MgCoZn4O6 (P3, no. 143) by DFT (r2SCAN) => net spin moment 0.25 μ_B/atom
CaCo3V4O12 (Im-3) by BEEF-vdW => net spin moment 0.42 μ_B/atom
Mn2CoPt2Ni (P4mm, no. 99) by DFT (r2SCAN) (remark: not the ground state) => net spin moment 1.92 μ_B/atom
RhCo3Ni2Ga6 (I4/mmm) by DFT (PBEsol) (remark: doubtful) => net spin moment 0.12 μ_B/atom
CoNi4Ru2Al4 (P3m1, no. 156), +1.5% shear, axes [11-20] and [1-100] by DFT (PBEsol) => net spin moment 0.11 μ_B/atom
Mg6MnO8 (Fm-3m, no. 225), [001] axis strained uniaxially by -0.5% by BEEF-vdW => net spin moment 0.20 μ_B/atom
CrZrTaC3 (Imm2, no. 44) by DFT (r2SCAN) => net spin moment 0.42 μ_B/atom
Mo2FeB2 (P4/mbm), +0.8% biaxial strain in the (110) plane by DFT (r2SCAN) => net spin moment 0.48 μ_B/atom
Mn4CoAl5 (P4/mmm), +1% biaxial strain in the (001) plane by SCAN => net spin moment 1.05 μ_B/atom
Fe2Pt7 (P-31m), +0.5% uniaxial strain along [0001] by BEEF-vdW => net spin moment 0.96 μ_B/atom
UPdZn (P-62m, no. 189) by DFT (PBEsol) (remark: not the ground state) => net spin moment 0.72 μ_B/atom
Ba3Ni2O5 (Cmmm, no. 65), same cell size and shape as Sr3Ni2O5 by DFT (PBEsol) => net spin moment 0.05 μ_B/atom
Ti4CoCu8Al3 (P4/mmm), at 4 GPa by hybrid DFT (HSE06) (remark: doubtful: the cell isn't fully relaxed) => net spin moment 0.39 μ_B/atom
Zr4FeCu3 (Pmmm) by DFT (r2SCAN) => net spin moment 0.13 μ_B/atom
Ba2Mn3Sb2O2 (I4/mmm) by WC => net spin moment 0.97 μ_B/atom
FePd2Ni6 (C2/m) by DFT (PBEsol) => net spin moment 0.83 μ_B/atom
Ti2O3 (Ia-3, no. 206), same cell size and shape as Mn2O3 by DFT-LDA => net spin moment 0.10 μ_B/atom
Mn2TaNbO8 (P2) by PBEsol+SOC => net spin moment 0.67 μ_B/atom
MnRuRhGa (R3m) by DFT (r2SCAN) => net spin moment 0.00 μ_B/atom
Sr2OsRhO6 (R-3, no. 148) by TPSS => net spin moment 0.30 μ_B/atom
Y2Mn3NiSi4 (P-4m2, no. 115) by PBEsol+SOC => net spin moment 0.33 μ_B/atom
CrRhNi2 (F222), +2.4% biaxial strain in the (001) plane, other dimensions held by DFT (r2SCAN) => net spin moment 0.21 μ_B/atom
FeF4 (I-42m, no. 121) by PBEsol+SOC => net spin moment 0.80 μ_B/atom
Ta2Co3NiSi4 (C222) by DFT (r2SCAN) => net spin moment 0.08 μ_B/atom
Co2O (Pnnm, no. 58), same cell size and shape as Co2N by DFT (PBEsol) => net spin moment 1.30 μ_B/atom
NiTa2O6 (Cmmm) by mBJ (remark: not the ground state) => net spin moment 0.22 μ_B/atom
Fe4Pt6CoNi (P4/mmm, no. 123), under 2 GPa pressure by DFT (r2SCAN) => net spin moment 1.48 μ_B/atom
NaFeClBr3 (P1), on the lattice of AgFeClBr3 by N12 => net spin moment 0.00 μ_B/atom
FeRuAg2O8 (I-4, no. 82) by hybrid DFT (HSE06) => net spin moment 0.17 μ_B/atom
rutile MoO2 by AM05 => net spin moment 0.62 μ_B/atom
CrMg3 (I4/mmm) by hybrid DFT (HSE06) => net spin moment 1.12 μ_B/atom
Cu6CoNi (P-6m2, no. 187) by DFT (PBEsol) => net spin moment 0.20 μ_B/atom